compound & space group & system & functional & remark & result \\
\hline
unsupported 5-cation-layer ZrO$_{2}$ (010) slab cleaved from the monoclinic P21/c phase & - & unpassivated & HSE06 on r²SCAN+rVV10 geometries & this method missed its lab check; it may have no barrier to the lower form; only metastable; the k-mesh can miss a band edge & ionisation energy from the bulk band edge (face with the higher vacuum level) 8.84 eV; E$_{vac}$ − E$_{VBM}$(bulk) on the side with the lower vacuum level 8.71 eV \\
Si$_{0.5}$Ge$_{0.5}$(100)-2×1 with 1 ML of H (one on every dimer atom) & - & C atom (in C7H7O; bonded to 2 H, O and C) of reacted benzaldehyde (turned into C7H7O (with H from the slab, on Si)), adsorbed at an areal density of 0.82/nm² & r²SCAN on r²SCAN+rVV10 geometries & one random arrangement of the alloy; other products may be lower & initial-state Bader charge of C (no core hole) 0.53 e; final-state Bader charge of C, including the core-hole charge -0.58 e; Bader electron gain ΔN of the adsorbate in response to core ionization (overestimates the transferred charge) 0.16 \\
atomic H coadsorbed with 7.5 preadsorbed CO per nm² on Ru(0001) & - & A = 1.59 nm² & rev-vdW-DF2 & this method missed its lab check on clean surfaces & formation energy E$_{f}$ with respect to gaseous H$_{2}$ -0.51 eV \\
single gas-phase pair of neutral P and Ir atoms & - & lowest state identified, spin-unrestricted SCF & scalar-relativistic r²SCAN & - & S² expectation value at an internuclear distance of 2 Å 0.00 \\
amorphous InGaZnO$_{4}$ with a low mass density of 4.75 g cm⁻³ & - & Zn atom (bonded to 4 O; 3.02 Å from the defect) at an O vacancy (charge 0; the missing O was bonded to 1 In and 3 Zn; nearest metals Zn at 1.6 Å, In at 1.6 Å, Zn at 2.3 Å, Zn at 3.0 Å and Zn at 3.1 Å) & HSE06 on r²SCAN geometries & such values missed their lab check; a learned potential made the glass; includes a lasting rearrangement of the glass & ⁶⁷Zn quadrupole coupling constant (C_Q) -28.3 MHz \\
first transition state in the aqueous cleavage of the Zr-N bond of ZrF3-NHZr(OH)3 (a cluster model of the oxidised surface of a nitride of Zr) by HF & - & 3 further explicit waters, etchant at 1 mol/L, a path on which the metal first binds the new group; at this point: Zr-F forms & ωB97M-V/SMD//B3LYP-D4 & - & Wiberg bond index (WBI) for the Zr-N bond to the departing group 0.49; q$_{IAO}$(central Zr) 1.89 e; IAO charge on the leaving N -0.98 e; WBI of the forming Zr–F bond 0.08 \\
GaN & P6$_{3}$mc, #186 & ordered alloy with Sc substituting for 1 of 2 Ga atoms, wurtzite phase, neutral GaScN$_{2}$ cell with P3m1 symmetry, Sc ordered in complete (0001) layers, under uniaxial tensile stress along [0001] & r²SCAN & - & length of the most stretched Sc–N bond at 12.5% tensile strain 2.315 Å; length of the most stretched Sc–N bond at 15% tensile strain 2.384 Å; length of the most stretched Sc–N bond at 17.5% tensile strain 2.469 Å; length of the most stretched Sc–N bond at 18.9% tensile strain 2.528 Å; length of the most stretched Sc–N bond at 20% tensile strain 2.574 Å; length of the most stretched Sc–N bond at 21.2% tensile strain 2.635 Å \\
WS$_{2}$ (5 layers, AbA BcB CaC AbA BcB stacking order) & - & stacking listed bottom to top, anions in uppercase & rev-vdW-DF2 with spin-orbit coupling & not checked against measurements & calculated bandgap energy 0.90 eV \\
interstitial N at the coincidence interface of tetragonal MoSi2(110) with N-terminated TiN(111) & - & Γ = 1/0.71 atoms/nm², 4:9 interface supercell, twisted by 0.1°, TiN lattice strained 0.9% and 0.6% & r²SCAN & not checked against measurements; an idealized interface, with no sites tried inside the TiN; the fracture surfaces are metastable & bulk-to-free-surface segregation energy of an interstitial solute, bulk MoSi$_{2}$ to TiN fracture surface (negative ⇒ segregation favoured) -2.45 eV \\
aqueous cleavage of the Ge-S bond of Ge(OH)3-SGeH3 (a cluster model of sulfur-passivated germanium) by OH⁻ & - & 3 extra explicit H2O, [etchant] = 1 M, associative pathway & ωB97M-V/C-PCM//B3LYP-D4 & this method missed its lab check & activation free energy at 25 °C (largest rise from the reactants or any earlier minimum) 37.0 kJ/mol; log₁₀(k$_{TST}$/s⁻¹) per bond (25 °C, [etchant] = 1 M) 6.3 \\
rock-salt MgO with 4 Be for Mg in 16 formula units & - & one quasi-random cell, (111) film at +1% biaxial strain, space group P1, pseudocubic axes a ≤ b ≤ c, single domain at 0 K and fixed strain & PBEsol & not checked against measurements; for one orientation of the dopants; r2SCAN+rVV10 misses the rise in permittivity seen in real (Be,Mg)O films & out-of-plane ε$_{r}$ between E = −1 and +1 MV/cm 9.84; induced OOP polarization at a bias field of 1 MV/cm 0.78 μC/cm2; ESD (1 MV/cm, field normal to film) 0.39 J/cm³ \\
amorphous multicomponent oxide with In, Ga and Zn cations in a mole ratio of 1:4:1 & - & Ga atom (bonded to 5 O; 3.43 Å from the defect) at an O vacancy holding two H (charge +2; as one H on metal and a hydroxyl; the missing O was bonded to 1 In and 2 Ga; nearest metals Ga at 1.6 Å, Ga at 2.0 Å, In at 2.6 Å, Ga at 3.2 Å and Ga at 3.3 Å) & LAK on r²SCAN geometries & such values missed their lab check; a learned potential made the glass; the sign means little, as η is near 1 & ⁷¹Ga NMR quadrupolar coupling parameter C_Q -16.0 MHz \\